Computed values

## hafnium incorporated at one lattice site of the silicon plane that terminates the (112) surface of tetragonal MoSi₂
BEEF-vdW on rescaled rev-vdW-DF2 geometries results
remark: the same calculation in rev-vdW-DF2 missed its lab check on pure metals
substitution energy E_sub (Hf on the Si site, elemental solid reference states): -0.05 eV
solute segregation energy (zero at the corresponding site 4.4 Å deep, negative where this site is more stable): -1.22 eV

## IrAl [Pm-3m], H at an interstitial site (Hᵢ), p(H₂) = 1 bar, compound formation neglected
r2SCAN+rVV10 on rescaled r2SCAN geometries results
remark: not checked against measurements; the real crystal is probably full of vacancies, unlike this ideal one
log10 of the equilibrium concentration of dissolved H in atoms per host atom at 100 °C: -26.2
log10 of the equilibrium concentration of dissolved H in atoms per host atom at 400 °C: -16.0
log10 of the equilibrium concentration of dissolved H in atoms per host atom at 800 °C: -11.2

## non-defect O atom near the interface of a-InGa₃Zn₂O₈ with an a-HfO₂ overlayer, 0.9 Å into the amorphous HfO2 from interface 2, total charge +1, reaction: O-H → H on another O, sought towards the channel's middle
r2SCAN + transition-state theory with a kT/h prefactor results
remark: one path at one site in one model; not checked against measurements
log10(k_rev/s⁻¹) with zero-point energy correction at 125 °C: 6.3
log10(k_rev/s⁻¹) with zero-point energy correction at 400 °C: 9.2

## Rh (metallic rhodium) [Fm-3m], Cl trapped at a vacancy
PBEsol on rescaled r2SCAN geometries results
remark: not checked against measurements; the small cell strains the interstitial, raising its energy
log10 of the vacancy-to-host-atom ratio at which half of the chlorine is trapped at 100 °C: -64.6
log10 of the vacancy-to-host-atom ratio at which half of the chlorine is trapped at 400 °C: -36.8
log10 of the vacancy-to-host-atom ratio at which half of the chlorine is trapped at 800 °C: -23.9

## isolated system of one neutral phosphorus atom and one neutral arsenic atom, lowest electronic state found, classical scattering, repulsive part of the potential, vs. center-of-mass energy
scalar-relativistic ωB97M-V results
remark: not checked against measurements
momentum transfer cross-section σmt at a collision energy of 100 eV: 3.41 Å²
momentum transfer cross-section σmt at a collision energy of 300 eV: 1.97 Å²
momentum transfer cross-section σmt at a collision energy of 1000 eV: 1.00 Å²
momentum transfer cross-section σmt at a collision energy of 3000 eV: 0.468 Å²

## the second intermediate in the aqueous cleavage of the Si-N bond of Si(NH2)2(OH)-NHSiH3 (a cluster model of silicon nitride) by water (helped by NH4⁺), 3 further explicit waters, etchant at 1 mol/L, associative path; at this point: adduct
ωB97M-V/SMD//B3LYP-D4 results
Wiberg index of the scissile Si–N bond to the leaving group: 0.42
charge of the central Si in Knizia's intrinsic atomic orbital scheme: 1.78 e
leaving N atom charge (IAO): -0.93 e

## isolated system of one neutral beryllium atom and one neutral palladium atom, different orbitals for different spins, lowest state found
scalar-relativistic r2SCAN results
difference between the numbers of majority- and minority-spin electrons at 0.125 Å: 2
difference between the numbers of majority- and minority-spin electrons at 0.15 Å: 2
difference between the numbers of majority- and minority-spin electrons at 0.2 Å: 2
difference between the numbers of majority- and minority-spin electrons at 0.25 Å: 0.00
difference between the numbers of majority- and minority-spin electrons at 0.3 Å: 0.00
difference between the numbers of majority- and minority-spin electrons at 0.35 Å: 0.00

## gas-phase TaO(NH₂)₃ fragmenting into Ta(NH₂)₃ and atomic oxygen
CCSD(T)//ωB97X-D3(BJ) results
remark: not checked against measurements
bond dissociation energy D_0: 8.38 eV

## gas-phase dissociative ionization e⁻ + EtSH → CH3CHSH⁺ + H + 2 e⁻, parent molecule: ethanethiol
B2GP-PLYP-D3(BJ)//ωB97X-D3(BJ) results
remark: not checked against measurements
thermodynamic energy threshold E_thr at 0 K: 10.75 eV

## H-terminated Ge(100)-(2×1) (one H per dimer atom) vs. a-SiO₂ (4.1 OH/nm²), initial uptake of SiH4 with no inhibitor, p_precursor = 10 Pa
transition-state theory on rev-vdW-DF2//r2SCAN+rVV10 (no better than guessing on published processes) results
remark: this method missed its lab check on sticking probabilities; first steps on ideal surfaces, not a film's selectivity; one patch of a glass that a learned potential made; the slab has a lower form; this approach missed its lab check on selectivity
log10(uptake rate on H-terminated Ge / uptake rate on SiO₂) at 400 °C: -1.0
log10(uptake rate on H-terminated Ge / uptake rate on SiO₂) at 500 °C: -0.7
log10(uptake rate on H-terminated Ge / uptake rate on SiO₂) at 600 °C: -0.4

## Ni interstitial in carbon-doped oxide (SiCOH) with CH3:Si = 2:3, defect charge 0, ensemble average over cells
r2SCAN results
remark: not checked against measurements; the glass is a bond-switching model; a saddle is unconfirmed
migration energy barrier to a distance of 10 Å, referenced to the lowest site: 1.44 eV

## [AsO₂(HO₂)(OH)]− in water, tetrahedral, singlet, ligand bound by 1 O, protonated at O; ligand, in any protonation state: peroxide
B3LYP-D4/C-PCM with no outer waters results
highest harmonic vibrational frequency: 3741 cm-1

## amorphous In-Ga-Zn oxide (In:Ga:Zn = 1:4:1), Ga atom (with a share of the trapped electrons; neighbours O at 1.86 and 1.94 Å; H at 2.15 Å; nearest metal Zn at 2.40 Å; 2.15 Å from the defect) at an O vacancy holding one H (charge -1; as H on metal; the missing O was bonded to 3 Ga; nearest metals Ga at 1.8 Å, Ga at 2.2 Å, Ga at 2.4 Å, Ga at 2.8 Å and Zn at 3.2 Å)
HSE06 on r2SCAN geometries results
remark: such values missed their lab check; a learned potential made the glass; it may ionize in a larger cell; metals trap two of the electrons, and in HSE06 such forms are almost never as stable as charge +1; the sign means little, as η is near 1
C_Q(⁷¹Ga): 45.0 MHz
electric field gradient asymmetry parameter: 0.95

## isolated system of one neutral cobalt atom and one neutral gold atom, lowest electronic state found, relative to the separated-atom limit
scalar-relativistic ωB97M-V results
remark: not checked against measurements
V(r = 0.8 Å): 436.8 eV
V(r = 0.9 Å): 261.6 eV
V(r = 1 Å): 161.9 eV
V(r = 1.1 Å): 102.3 eV
V(r = 1.2 Å): 65.45 eV
V(r = 1.3 Å): 42.02 eV

## the gas-phase reaction Y(tfac)3 → Y(tfac)2 + tfac, tfac: trifluoroacetylacetonato
PBE0-D3(BJ) results
remark: not checked against measurements; the functionals disagree widely
bond dissociation enthalpy (BDE) at 298 K: 467.4 kJ mol⁻¹
reaction entropy at a temperature of 298 K and a pressure of 1 bar: 200 J/(mol K)

## amorphous indium zinc oxide (1:1 In:Zn) with one O replaced by N, original local environment of the O site: 2 Zn at 1.95 and 2.08 Å, 2 In at 2.07 and 2.14 Å
HSE06 results
remark: a learned potential made the glass; not checked against measurements, and a related check on crystals missed; a single hole may be bound too weakly; one site in one model
(+1/0) charge transition level below the CBM: 0.96 eV
(0/-1) charge transition level below the CBM: 0.92 eV
(+1/0) charge transition level above the VBM: 0.99 eV
(0/-1) charge transition level above the VBM: 1.02 eV

## PCl₃/CoSi₂(111) adsorption system, bare substrate with Si-Co-Si trilayer termination, molecular adsorption, coverage 0.91 nm⁻²
r2SCAN+rVV10 results
remark: at best metastable, as a reacted form is lower in r2SCAN+rVV10
shortest bond length between an P atom of the adsorbate and an Co atom of the surface: 2.09 Å
largest P-Cl bond length change upon adsorption: 0.001 Å

## CH₃NC(CH₃)NCH₂ adsorbed on the Al/Sc termination of Al₃Sc(111)
detailed balance with unit sticking on optB88-vdW//rev-vdW-DF2 results
remark: the same calculation in rev-vdW-DF2 missed its lab check on binding energies
base-10 logarithm of the desorption rate constant in s⁻¹ at 200 °C: -13.8
base-10 logarithm of the desorption rate constant in s⁻¹ at 300 °C: -8.1
base-10 logarithm of the desorption rate constant in s⁻¹ at 400 °C: -4.2

## H₂O on clean Mo(110), molecular adsorption, coverage 0.89 nm⁻²
r2SCAN+rVV10 results
remark: at best metastable, as a reacted form is lower in r2SCAN+rVV10
slab deformation energy: 0.06 eV
ΔE_def of the adsorbate: 0.01 eV
adsorbate-surface interaction energy relative to the deformed fragments: -0.87 eV
adsorption energy contribution from nonlocal vdW correlation: -0.14 eV
ΔZPE of adsorption: 0.07 eV
harmonic wavenumber of the highest-frequency adsorbate mode: 3763 cm-1

## WSi₂ (tungsten silicide) [I4/mmm], B trapped at a vacancy of Si
PBEsol on rescaled r2SCAN geometries results
remark: not checked against measurements
log10 of the vacancy-to-host-atom ratio at which half of the boron is trapped at 100 °C: -47.9
log10 of the vacancy-to-host-atom ratio at which half of the boron is trapped at 400 °C: -27.0
log10 of the vacancy-to-host-atom ratio at which half of the boron is trapped at 800 °C: -17.3

## otherwise clean Si(001)-2×1, with one Ge atom just under the site, reaction SiH2Cl* → SiH2* + Cl* (decomposition of an adsorbed fragment; the group's Cl moves to a surface Si atom that is three or more bonds from its site, and its Si atom bonds to a surface Si atom that is two bonds from its site) at the two atoms of one dimer (Si-SiH2Cl and Si-Cl), 2.36 nm² cell
r2SCAN+rVV10 results
remark: this method missed its lab check on barriers; a state with two lone dangling bonds may have a lower, spin-polarized form
activation energy Ea: 0.61 eV
activation energy for the back reaction: 1.34 eV

## GaN (gallium mononitride), substitutional Na impurity at the Ga site (Na_Ga), charge +1, spin 3/2, about C3v symmetry, nucleus: Ga with 4 N at 1.91 to 1.96 Å, 3.35 Å from the atom with the most spin, mean of 3 alike
r2SCAN on HSE06 geometries results
e²qQ/h for ⁶⁹Ga: -10.0 MHz
N↑ − N↓ in the atom's Voronoi cell: -0.003 electrons

## the reaction Co(CH2CHCH2)(CO)3(g) + Al(C2H5)3(g) → CoAl(s) + 9/2 C2H4(g) + 3 CO(g) + H2(g)
r2SCAN+rVV10//rev-vdW-DF2 results
remark: this method missed its lab check, putting depositions too far uphill
electronic contribution to the reaction energy: 4.61 eV
free energy change of the reaction at 200 °C, 1 bar of each gas: -0.15 eV
free energy change of the reaction at 300 °C, 1 bar of each gas: -1.02 eV
free energy change of the reaction at 400 °C, 1 bar of each gas: -1.88 eV

## otherwise clean GaN(10-10), with one Al atom in the nearest like top site that isn't bonded to the site, reaction H* + H* → H2(g) (recombinative desorption) at two bonded surface atoms (Ga-H and N-H), lateral cell area of 1.32 nm²
transition-state theory on rev-vdW-DF2//r2SCAN+rVV10 results
remark: r2SCAN+rVV10 missed its lab check on barriers
lg(k/s⁻¹) at 700 °C: 1.6
lg(k/s⁻¹) at 900 °C: 3.6
lg(k/s⁻¹) at 1100 °C: 5.1

## O/m-HfO₂(-111) (bare surface), coverage of 0.76 nm⁻²
r2SCAN+rVV10 results
remark: not checked against measurements
adsorption energy, defined as E(adsorbate/surface) − E(surface) − E(free adsorbate): -2.71 eV
adsorption energy referenced to half a gas-phase O₂ molecule: 0.13 eV

## h-boron nitride [P6₃/mmc], vacancy on the N sublattice (V_N), at the measured lattice, charge 0, spin 1/2, about Cs symmetry, nucleus: N with 3 B at 1.44 to 1.45 Å, 3.12 Å from the atom with the most spin
r2SCAN on HSE06 geometries results
remark: in a test radical the isotropic part was over 25% off the all-electron value
¹⁴N Fermi contact hyperfine constant: 3.91 MHz
b(¹⁴N) in A∥ = a + 2b: 0.87 MHz

## Sc₃OsC₄ [Immm], r²SCAN geometry, a < b < c setting
HSE06 + Boltzmann transport with a constant relaxation time results
remark: the same calculation in r2SCAN missed its lab check on Hall coefficients for a constant mean free path; the mean Hall coefficient's sign depends on the scattering that is assumed; so anisotropic that a polycrystal's value can lie far from the mean
low-field Hall coefficient R0 for H ∥ a at T = 295 K: -3.63 ×10⁻¹⁰ m³/C
low-field Hall coefficient R0 for H ∥ b at T = 295 K: 5.87 ×10⁻¹⁰ m³/C
low-field ordinary Hall coefficient RH at 295 K for B ∥ c: -1.45 ×10⁻¹⁰ m³/C
directionally averaged low-field Hall coefficient R0 at T = 295 K: 0.263 ×10⁻¹⁰ m³/C

## interstitial O in amorphous InGaZnO4 of low density (4.75 g/cm³), charge -1, with O bonded to Ga at 1.98 Å, Ga at 2.00 Å, Zn at 2.06 Å
r2SCAN results
remark: a learned potential made the glass; a lower form of another sort isn't counted
net Bader charge of that oxygen atom: -1.06 e

## pristine Ru(0001), (2,4-dimethylpentadienyl)(ethylcyclopentadienyl)ruthenium adsorbed on a full inhibitor layer of bis(dimethylamino)dimethylsilane (bound by SiMe2(NMe2)2 → SiC6H17N2* + ½ H2; 1.9 per nm²), less one molecule per cell,, at a gas pressure of 10 Pa, in a 1.57 nm² simulation cell
transition-state theory on optB88-vdW//r2SCAN+rVV10 results
remark: not checked against measurements; with estimated vibrations
base-10 logarithm of the equilibrium fractional coverage of the intact adsorbate at 250 °C, without reactions: -2.5

## tetragonal barium titanium oxide, substitutional Co impurity at the Ti site (Co_Ti)
r2SCAN results
remark: the perfect host is probably unstable at 0 K
nearest-neighbor Co-O distance (charge state -2): 2.05 Å
Co displacement from the ideal lattice site, charge state -2: 0.12 Å
nearest-neighbor Co-O distance (charge state -3): 2.08 Å
Co displacement from the ideal lattice site, charge state -3: 0.12 Å

## orthorhombic Hf0.5Zr0.5O2(100) on amorphous Al2O3, mean line of the regular Al atoms inside the amorphous Al2O3 in a stack
PBEsol on HSE06 geometries results
remark: one small model of the interface; the alloy is an ordered stand-in; the frozen core made Al's shifts 12% off in test molecules
atom-to-atom standard deviation σ of the Al 2p chemical shift (initial state): 0.30 eV

## pristine Cu(111), reaction BuSH → SBu* + H* (by S-H scission; BuSH = butanethiol), at a gas pressure of 10 Pa, in a 0.88 nm² simulation cell
transition-state theory on optB88-vdW//r2SCAN+rVV10 results
remark: r2SCAN+rVV10 missed its lab check on sticking probabilities; assumes that the H is carried off
base-10 logarithm of the per-site net rate in s⁻¹ at 150 °C, assuming no competing reactions: 4.4
base-10 logarithm of the per-site net rate in s⁻¹ at 250 °C, assuming no competing reactions: 4.2
base-10 logarithm of the per-site net rate in s⁻¹ at 350 °C, assuming no competing reactions: 3.8
base-10 logarithm of the per-site net rate in s⁻¹ at 450 °C, assuming no competing reactions: 3.4